Relaxed structures from a DFT study of Ge on Si's site next to S on C's site in SiC (P63mc)

They can include metastable forms and reference structures, such as a clean host or a free molecule. Learned potentials proposed many of the starting structures, and made any amorphous part.

A periodic cell (C79GeSSi79), relaxed in HSE06:
160
Lattice="-6.1558 10.6622 0 7.6948 -2.6655 -10.0772 -12.3116 -5.3311 0" pbc="T T T"
Si -3.073 -0.014 -10.073
Si 0.028 -0.034 -10.073
Si 1.572 2.659 -10.072
Si 0.002 5.341 -10.073
Si 3.072 5.33 -10.076
Si 1.604 -2.674 -10.035
Si 4.564 -2.662 -10.04
Si -4.824 2.538 -9.992
Si -1.329 2.54 -9.988
Si -3.077 5.978 -9.835
C -6.153 -5.318 -8.189
C -3.077 -5.333 -8.19
C -7.696 -2.665 -8.189
C -4.616 -2.659 -8.192
C -1.544 -2.666 -8.191
C 1.5 -2.633 -8.151
C 4.655 -2.633 -8.156
C -9.236 -0.001 -8.186
C -6.166 -0.007 -8.192
C -3.074 0.001 -8.193
C 0.002 0.006 -8.185
C 3.076 0.003 -8.189
C -4.641 2.645 -8.16
C -10.77 2.665 -8.188
C -7.702 2.659 -8.19
C -1.514 2.651 -8.157
C 1.545 2.667 -8.183
C -6.152 5.332 -8.194
C -0.002 5.335 -8.184
C -3.077 5.304 -8.108
Si -4.621 -6.221 -7.567
Si -3.077 -3.553 -7.57
Si -6.155 -3.548 -7.568
Si -0.003 -3.543 -7.552
Si -7.703 -0.895 -7.556
Si -4.618 -0.883 -7.57
Si -1.532 -0.893 -7.558
Si 4.622 -0.88 -7.558
Si -9.241 1.776 -7.557
Si -3.075 1.769 -7.552
Si 3.081 1.774 -7.556
Si -7.689 4.44 -7.571
Si 1.538 4.444 -7.553
Si -3.079 7.142 -7.623
Si 1.531 -0.883 -7.542
Si -6.183 1.759 -7.536
Si 0.025 1.764 -7.529
Si -4.618 4.443 -7.548
Si -1.536 4.445 -7.541
Si 0.002 7.122 -7.548
C -7.713 -6.218 -5.67
C -9.236 -3.553 -5.662
C -3.078 -3.553 -5.673
C -6.155 -3.55 -5.67
C -10.771 -0.888 -5.658
C -7.695 -0.889 -5.663
C -4.616 -0.867 -5.685
C -1.539 -0.887 -5.665
C 1.534 -0.881 -5.651
C -12.311 1.776 -5.653
C -9.235 1.777 -5.66
C -6.16 1.774 -5.657
C -3.075 1.784 -5.667
C -10.775 4.442 -5.667
C -7.68 4.432 -5.682
C -4.619 4.442 -5.662
C -1.531 4.443 -5.653
C -6.158 7.103 -5.66
C -3.081 7.12 -5.674
C 0.005 1.776 -5.647
Si -6.182 -5.342 -5.084
Si -4.615 -2.635 -5.086
Si -9.21 5.318 -5.088
Si -3.077 5.346 -5.054
Si -1.553 7.992 -5.05
Si -10.77 -2.664 -5.032
Si -7.699 -2.666 -5.045
Si -1.534 -2.667 -5.046
Si -12.309 0.001 -5.032
Si -9.233 -0.001 -5.035
Si -6.158 0.002 -5.038
Si -3.074 0.009 -5.042
Si -0.002 -0.002 -5.028
Si 3.068 0.002 -5.037
Si -10.775 2.664 -5.04
Si -7.695 2.661 -5.039
Si -4.616 2.672 -5.043
Si -1.536 2.671 -5.032
Si -6.15 5.33 -5.042
Si -4.611 7.995 -5.046
C -7.699 -2.67 -3.158
C -4.615 -2.578 -3.204
C -6.155 0.008 -3.157
C -3.076 0.015 -3.159
C -13.861 2.657 -3.153
C -7.685 2.658 -3.151
C -4.614 2.672 -3.164
C -12.386 5.289 -3.195
C -9.158 5.288 -3.198
C -6.143 5.328 -3.152
C -3.076 5.331 -3.158
C -7.694 7.994 -3.159
C -4.623 7.995 -3.151
C -9.252 -5.334 -3.147
C -10.774 -2.666 -3.146
C -12.307 0.001 -3.144
C -9.229 0 -3.146
C -0.011 0 -3.142
C -10.771 2.668 -3.144
C -1.538 2.669 -3.147
Ge -10.772 6.222 -2.759
Si -10.788 -4.443 -2.516
Si -7.726 -4.444 -2.529
Si -12.312 -1.776 -2.515
Si -9.236 -1.778 -2.516
Si -6.172 -1.759 -2.526
Si -3.06 -1.753 -2.527
Si -13.854 0.881 -2.524
Si -10.769 0.884 -2.515
Si -7.686 0.885 -2.505
Si -4.615 0.903 -2.523
Si -1.545 0.897 -2.502
Si -15.399 3.548 -2.523
Si -12.329 3.53 -2.531
Si -9.215 3.532 -2.527
Si -6.147 3.552 -2.52
Si -3.077 3.557 -2.522
Si -7.665 6.221 -2.53
Si -4.607 6.22 -2.524
Si -6.158 8.885 -2.516
C -6.216 -1.766 -0.662
C -4.615 0.936 -0.651
C -9.171 8.906 -0.66
C -10.791 -4.442 -0.623
C -12.311 -1.773 -0.623
C -9.239 -1.781 -0.624
C -13.852 0.876 -0.628
C -10.766 0.887 -0.623
C -7.677 0.881 -0.617
C -1.551 0.901 -0.615
C -15.397 3.547 -0.626
C -12.329 3.517 -0.628
C -9.215 3.524 -0.628
C -6.153 3.558 -0.625
C -3.075 3.561 -0.626
C -13.887 6.21 -0.627
C -7.662 6.217 -0.626
C -4.605 6.221 -0.626
C -6.155 8.884 -0.622
S -10.772 6.296 -0.532
Si -10.778 -2.664 -0.002
Si -7.699 -2.66 -0.002
Si -12.307 -0.003 -0.003
Si -9.217 -0.001 -0.002
Si -0.024 0.004 0
Si -13.877 2.633 -0.001
Si -4.611 2.674 -0.005
Si -1.54 2.666 -0.002
Si -15.431 5.321 0
Si -3.074 5.325 -0.001

A periodic cell (C79GeSSi79, charge +2), relaxed in HSE06:
160
Lattice="-6.1558 10.6622 0 7.6948 -2.6655 -10.0772 -12.3116 -5.3311 0" pbc="T T T"
Si -0.021 -5.34 -10.055
Si 1.537 -2.642 -10.052
Si 4.622 -2.642 -10.054
Si -9.23 -0.003 -10.076
Si 0.005 0.005 -10.073
Si 3.078 0.007 -10.074
Si -10.77 2.666 -10.075
Si -7.702 2.66 -10.076
Si 1.546 2.664 -10.072
Si -3.077 5.34 -10.062
Si 0.023 5.323 -10.051
Si -4.642 2.649 -10.037
Si -1.514 2.652 -10.035
C -6.159 -5.34 -8.198
C -3.076 -5.341 -8.199
C -7.705 -2.663 -8.199
C -4.617 -2.665 -8.179
C -1.529 -2.662 -8.199
C 1.54 -2.662 -8.178
C 4.618 -2.665 -8.18
C -9.235 0 -8.188
C -6.164 0.005 -8.2
C -3.07 0.009 -8.201
C 0.002 0.002 -8.187
C 3.076 0.001 -8.188
C -10.773 2.664 -8.189
C -7.697 2.662 -8.189
C -4.624 2.661 -8.167
C -1.531 2.663 -8.166
C 1.538 2.666 -8.185
C -6.157 5.33 -8.181
C -3.078 5.335 -8.187
C 0.004 5.331 -8.177
Si -4.618 -6.224 -7.567
Si -6.183 -3.568 -7.604
Si -3.052 -3.569 -7.604
Si 0.003 -3.554 -7.556
Si -7.699 -0.888 -7.567
Si -4.617 -0.857 -7.605
Si -1.535 -0.886 -7.566
Si 1.539 -0.884 -7.552
Si 4.609 -0.89 -7.56
Si -9.236 1.775 -7.558
Si -6.164 1.776 -7.553
Si -3.075 1.779 -7.551
Si 3.073 1.776 -7.56
Si -7.693 4.435 -7.562
Si -4.618 4.442 -7.551
Si 1.542 4.44 -7.551
Si -3.077 7.111 -7.551
Si 0.003 7.109 -7.552
Si 0.007 1.775 -7.546
Si -1.535 4.445 -7.549
C -7.704 -6.226 -5.67
C -9.236 -3.555 -5.663
C -6.182 -3.569 -5.697
C -3.052 -3.569 -5.698
C -10.773 -0.889 -5.659
C -7.698 -0.888 -5.667
C -4.616 -0.857 -5.703
C -1.536 -0.887 -5.668
C 1.538 -0.889 -5.661
C -12.312 1.777 -5.661
C -9.234 1.777 -5.663
C -6.156 1.775 -5.661
C -3.076 1.779 -5.659
C 0.001 1.776 -5.657
C -10.773 4.441 -5.667
C -7.686 4.437 -5.672
C -4.615 4.441 -5.661
C -1.539 4.445 -5.661
C -6.154 7.107 -5.663
C -3.08 7.104 -5.663
Si -4.617 -2.663 -5.397
Si -6.168 -5.354 -5.067
Si -7.712 -2.658 -5.054
Si -1.523 -2.657 -5.054
Si -6.171 0.006 -5.054
Si -3.061 0.01 -5.053
Si -9.223 5.309 -5.068
Si -9.24 0.002 -5.041
Si 0.006 0.003 -5.039
Si 3.074 -0.001 -5.041
Si -10.774 2.66 -5.042
Si -7.694 2.662 -5.047
Si -4.616 2.665 -5.039
Si -1.535 2.671 -5.04
Si 1.535 2.667 -5.039
Si -6.151 5.329 -5.041
Si -3.078 5.329 -5.037
Si 0 5.332 -5.039
Si -4.612 7.996 -5.042
Si -1.544 7.988 -5.044
C -9.245 -5.333 -3.151
C -10.788 -2.668 -3.151
C -7.73 -2.67 -3.153
S -4.615 -2.615 -3.203
C -12.312 0.003 -3.15
C -6.169 0.028 -3.154
C -3.059 0.036 -3.153
C -13.867 2.643 -3.155
C -7.68 2.662 -3.158
C -1.536 2.682 -3.152
C -12.392 5.274 -3.181
C -9.155 5.279 -3.181
C -6.144 5.33 -3.151
C -3.08 5.324 -3.15
C -7.66 7.993 -3.153
C -4.605 7.991 -3.155
C -9.237 0.002 -3.149
C 0 0 -3.149
C -10.772 2.668 -3.149
C -4.615 2.662 -3.15
Si -7.726 -4.454 -2.505
Si -10.777 -4.443 -2.518
Si -12.316 -1.767 -2.519
Si -9.278 -1.773 -2.517
Si -13.857 0.875 -2.52
Si -10.779 0.888 -2.519
Si -7.713 0.915 -2.518
Si -4.615 0.903 -2.502
Si -1.513 0.928 -2.518
Si -15.389 3.55 -2.52
Si -12.344 3.503 -2.522
Si -9.206 3.514 -2.521
Si -6.147 3.555 -2.516
Si -3.079 3.556 -2.519
Si -7.663 6.21 -2.504
Si -4.608 6.217 -2.519
Si -6.111 8.889 -2.515
Si -6.394 -1.639 -2.425
Si -2.836 -1.635 -2.424
Ge -10.774 5.942 -2.422
C -10.773 -4.444 -0.627
C -12.313 -1.775 -0.624
C -9.238 -1.777 -0.625
C -6.173 -1.766 -0.598
C -13.852 0.887 -0.625
C -10.773 0.89 -0.625
C -7.694 0.894 -0.626
C -4.616 0.888 -0.615
C -1.536 0.891 -0.626
C -15.391 3.554 -0.629
C -12.315 3.554 -0.628
C -9.229 3.557 -0.628
C -6.155 3.555 -0.624
C -3.079 3.553 -0.626
C -13.85 6.219 -0.616
C -7.695 6.22 -0.616
C -4.618 6.221 -0.627
C -9.215 8.895 -0.598
C -6.151 8.885 -0.623
C -10.773 6.204 -0.526
Si -10.778 -2.671 -0.008
Si -12.313 0.001 -0.007
Si -9.233 0.004 -0.007
Si -13.859 2.663 -0.009
Si -10.769 2.667 -0.009
Si -1.54 2.668 -0.007
Si -3.083 5.332 -0.009

A periodic cell (C79GeSSi79, charge +2), relaxed in HSE06:
160
Lattice="-6.1558 10.6622 0 7.6948 -2.6655 -10.0772 -12.3116 -5.3311 0" pbc="T T T"
Si -0.013 -5.321 -10.069
Si 1.528 -2.628 -10.072
Si 4.633 -2.621 -10.075
Si -3.077 -0.012 -10.069
Si 0.026 -0.024 -10.072
Si 1.585 2.661 -10.071
Si 0.013 5.342 -10.064
Si 3.073 5.33 -10.074
Si -4.867 2.524 -9.973
Si -1.29 2.528 -9.97
Si -3.076 5.618 -9.972
C -6.156 -5.327 -8.191
C -3.077 -5.33 -8.192
C -7.695 -2.665 -8.19
C -4.616 -2.66 -8.191
C -1.538 -2.662 -8.191
C 1.538 -2.66 -8.186
C 4.616 -2.661 -8.19
C -9.236 0.001 -8.187
C -6.165 -0.001 -8.191
C -3.076 0.003 -8.192
C 0.002 0.001 -8.185
C 3.075 0.004 -8.191
C -10.776 2.667 -8.19
C -7.703 2.662 -8.191
C -4.637 2.657 -8.155
C -1.519 2.659 -8.152
C 1.545 2.666 -8.184
C -6.155 5.335 -8.192
C 0.002 5.335 -8.186
C -3.077 5.354 -8.154
Si -4.618 -6.218 -7.567
Si -6.156 -3.55 -7.566
Si -3.077 -3.551 -7.568
Si -0.003 -3.547 -7.554
Si -7.701 -0.893 -7.554
Si -4.621 -0.883 -7.57
Si -1.537 -0.89 -7.554
Si 1.541 -0.884 -7.55
Si 4.612 -0.883 -7.568
Si -9.243 1.776 -7.554
Si 3.085 1.777 -7.552
Si -7.695 4.44 -7.57
Si 1.544 4.444 -7.55
Si 0.001 7.116 -7.553
Si -6.188 1.761 -7.526
Si -3.077 1.763 -7.545
Si 0.031 1.764 -7.518
Si -4.632 4.454 -7.546
Si -1.521 4.456 -7.541
Si -3.079 7.143 -7.522
C -7.715 -6.227 -5.682
C -9.233 -3.553 -5.659
C -6.156 -3.55 -5.669
C -3.077 -3.551 -5.671
C -10.773 -0.887 -5.66
C -7.696 -0.888 -5.66
C -4.617 -0.863 -5.684
C -1.541 -0.886 -5.662
C 1.533 -0.888 -5.66
C -12.314 1.781 -5.66
C -9.236 1.779 -5.66
C -6.16 1.777 -5.651
C -3.075 1.785 -5.663
C -10.773 4.444 -5.67
C -7.676 4.434 -5.684
C -4.613 4.444 -5.664
C -1.537 4.447 -5.66
C -6.157 7.109 -5.662
C 0.006 1.776 -5.644
C -3.082 7.114 -5.647
Si -6.185 -5.345 -5.097
Si -4.617 -2.63 -5.098
Si -9.205 5.317 -5.098
Si -10.767 -2.662 -5.03
Si -7.697 -2.663 -5.041
Si -1.538 -2.662 -5.043
Si -12.308 0.004 -5.036
Si -9.235 0.001 -5.038
Si -6.16 0.003 -5.04
Si -3.075 0.009 -5.044
Si -0.002 -0.002 -5.031
Si 3.068 0.001 -5.043
Si -10.774 2.666 -5.042
Si -7.697 2.664 -5.041
Si -4.616 2.668 -5.037
Si -1.535 2.671 -5.033
Si -6.149 5.333 -5.044
Si -3.076 5.332 -5.035
Si -4.623 8.001 -5.032
Si -1.542 7.996 -5.038
C -9.251 -5.334 -3.153
C -4.616 -2.572 -3.204
C -6.157 0.012 -3.152
C -3.075 0.018 -3.154
C -13.862 2.658 -3.15
C -7.687 2.662 -3.152
C -4.614 2.669 -3.152
C -12.392 5.288 -3.203
C -9.154 5.289 -3.204
C -6.141 5.329 -3.155
C -3.076 5.329 -3.152
C -10.771 -2.663 -3.145
C -7.693 -2.665 -3.143
C -12.31 0.004 -3.15
C -9.233 0.002 -3.149
C -0.007 0 -3.146
C -10.773 2.671 -3.144
C -1.536 2.673 -3.15
C -7.698 7.998 -3.145
C -4.623 7.997 -3.147
Ge -10.773 6.222 -2.831
Si -10.784 -4.44 -2.522
Si -7.729 -4.443 -2.535
Si -12.31 -1.772 -2.519
Si -9.238 -1.773 -2.518
Si -6.169 -1.75 -2.534
Si -3.064 -1.746 -2.535
Si -13.853 0.881 -2.523
Si -10.773 0.887 -2.52
Si -7.696 0.89 -2.526
Si -4.616 0.898 -2.523
Si -1.536 0.902 -2.522
Si -12.331 3.53 -2.534
Si -9.218 3.534 -2.534
Si -15.4 3.552 -2.522
Si -6.149 3.554 -2.523
Si -3.075 3.556 -2.519
Si -7.663 6.22 -2.534
Si -4.607 6.22 -2.522
Si -6.155 8.889 -2.516
C -10.789 -4.438 -0.627
C -12.308 -1.771 -0.626
C -9.234 -1.775 -0.624
C -6.171 -1.748 -0.628
C -13.852 0.876 -0.628
C -10.772 0.892 -0.625
C -7.699 0.888 -0.629
C -4.618 0.895 -0.625
C -1.533 0.904 -0.628
C -12.331 3.525 -0.628
C -9.218 3.531 -0.628
C -15.398 3.553 -0.627
C -6.152 3.555 -0.626
C -3.077 3.554 -0.626
C -13.888 6.222 -0.628
S -10.773 6.221 -0.574
C -7.659 6.223 -0.627
C -4.602 6.223 -0.627
C -9.215 8.917 -0.629
C -6.159 8.887 -0.622
Si -13.846 -2.654 -0.002
Si -10.778 -2.662 -0.002
Si -12.31 0 -0.002
Si -9.237 0.001 0
Si -0.008 0.004 0.001
Si -13.883 2.631 0
Si -4.611 2.672 0
Si -15.439 5.324 0.001
Si -3.074 5.325 0

A periodic cell (C79GeSSi79, charge +1, net moment 1 μB), relaxed in HSE06:
160
Lattice="-6.1558 10.6622 0 7.6948 -2.6655 -10.0772 -12.3116 -5.3311 0" pbc="T T T"
Si -0.011 -5.323 -10.075
Si 1.554 -2.647 -10.061
Si 4.609 -2.638 -10.064
Si -3.076 -0.011 -10.072
Si 0.025 -0.025 -10.073
Si 1.578 2.66 -10.072
Si 0.01 5.342 -10.07
Si 3.073 5.331 -10.075
Si -4.844 2.535 -9.983
Si -1.313 2.538 -9.98
Si -3.076 5.809 -9.9
C -6.155 -5.324 -8.191
C -3.077 -5.331 -8.192
C -7.696 -2.665 -8.19
C -4.616 -2.66 -8.192
C -1.54 -2.664 -8.192
C 1.524 -2.652 -8.174
C 4.631 -2.652 -8.178
C -9.236 0 -8.187
C -6.165 -0.004 -8.192
C -3.075 0.003 -8.193
C 0.003 0.003 -8.186
C 3.075 0.002 -8.191
C -10.774 2.666 -8.19
C -7.703 2.661 -8.191
C -4.639 2.651 -8.158
C -1.517 2.655 -8.155
C 1.545 2.666 -8.184
C -6.153 5.333 -8.194
C 0 5.334 -8.186
C -3.077 5.332 -8.123
Si -4.62 -6.219 -7.568
Si -3.077 -3.551 -7.57
Si -6.156 -3.55 -7.568
Si -0.002 -3.546 -7.555
Si -7.702 -0.894 -7.556
Si -4.62 -0.882 -7.571
Si -1.534 -0.891 -7.557
Si 4.616 -0.884 -7.565
Si -9.242 1.776 -7.557
Si 3.083 1.775 -7.556
Si -7.692 4.44 -7.571
Si 1.541 4.444 -7.552
Si -3.079 7.139 -7.56
Si 0.001 7.118 -7.552
Si 1.537 -0.887 -7.549
Si -6.185 1.761 -7.532
Si -3.076 1.768 -7.549
Si 0.028 1.764 -7.526
Si -4.624 4.447 -7.546
Si -1.529 4.449 -7.54
C -7.713 -6.223 -5.677
C -9.234 -3.554 -5.662
C -3.077 -3.551 -5.672
C -6.156 -3.55 -5.67
C -10.772 -0.888 -5.66
C -7.696 -0.888 -5.662
C -4.616 -0.864 -5.685
C -1.54 -0.886 -5.664
C 1.533 -0.886 -5.658
C -12.313 1.779 -5.658
C -9.236 1.778 -5.661
C -6.16 1.776 -5.655
C -3.075 1.785 -5.666
C -10.774 4.444 -5.669
C -7.679 4.434 -5.683
C -4.616 4.443 -5.662
C -1.533 4.445 -5.656
C -6.157 7.107 -5.663
C -3.082 7.118 -5.657
C 0.005 1.776 -5.647
Si -6.183 -5.342 -5.091
Si -4.616 -2.632 -5.092
Si -9.209 5.319 -5.093
Si -10.769 -2.663 -5.032
Si -7.698 -2.665 -5.045
Si -1.536 -2.664 -5.046
Si -12.308 0.003 -5.034
Si -9.234 0.001 -5.038
Si -6.16 0.003 -5.041
Si -3.075 0.01 -5.044
Si -0.002 -0.002 -5.031
Si 3.068 0.001 -5.042
Si -10.775 2.666 -5.042
Si -7.696 2.663 -5.041
Si -4.617 2.67 -5.04
Si -1.535 2.671 -5.033
Si -6.15 5.332 -5.043
Si -3.076 5.338 -5.043
Si -4.618 7.999 -5.038
Si -1.546 7.995 -5.043
C -9.251 -5.334 -3.152
C -7.697 -2.667 -3.153
C -4.616 -2.573 -3.204
C -6.157 0.011 -3.156
C -3.075 0.017 -3.158
C -13.861 2.658 -3.151
C -7.686 2.662 -3.153
C -4.614 2.67 -3.157
C -12.389 5.29 -3.198
C -9.157 5.291 -3.2
C -6.142 5.329 -3.153
C -3.076 5.33 -3.154
C -7.695 7.996 -3.154
C -10.773 -2.664 -3.147
C -12.308 0.004 -3.147
C -9.232 0.002 -3.148
C -0.008 0 -3.146
C -10.772 2.67 -3.145
C -1.537 2.672 -3.149
C -4.623 7.996 -3.149
Ge -10.773 6.224 -2.788
Si -10.786 -4.441 -2.52
Si -7.728 -4.443 -2.533
Si -12.311 -1.773 -2.518
Si -9.237 -1.775 -2.518
Si -6.172 -1.753 -2.533
Si -3.061 -1.749 -2.533
Si -13.853 0.882 -2.523
Si -10.771 0.887 -2.518
Si -7.692 0.89 -2.518
Si -4.616 0.9 -2.523
Si -1.539 0.9 -2.514
Si -12.329 3.531 -2.532
Si -9.218 3.535 -2.531
Si -15.399 3.551 -2.523
Si -6.148 3.554 -2.522
Si -3.076 3.557 -2.521
Si -7.664 6.221 -2.533
Si -4.607 6.22 -2.523
Si -6.156 8.888 -2.517
C -10.789 -4.439 -0.626
C -12.31 -1.77 -0.625
C -9.238 -1.777 -0.625
C -6.201 -1.751 -0.648
C -13.852 0.877 -0.628
C -10.77 0.891 -0.625
C -7.692 0.889 -0.625
C -4.617 0.909 -0.637
C -1.539 0.905 -0.623
C -12.329 3.524 -0.628
C -9.219 3.531 -0.629
C -15.397 3.551 -0.627
C -6.152 3.556 -0.626
C -3.077 3.557 -0.627
C -13.888 6.218 -0.629
C -7.66 6.222 -0.627
C -4.604 6.222 -0.626
C -9.186 8.917 -0.647
C -6.155 8.887 -0.623
S -10.773 6.278 -0.545
Si -13.848 -2.657 -0.003
Si -10.778 -2.662 -0.003
Si -12.309 0 -0.003
Si -9.229 0.001 -0.001
Si -0.014 0.005 0
Si -13.879 2.634 -0.001
Si -4.611 2.671 -0.004
Si -15.434 5.323 0
Si -3.074 5.325 -0.001
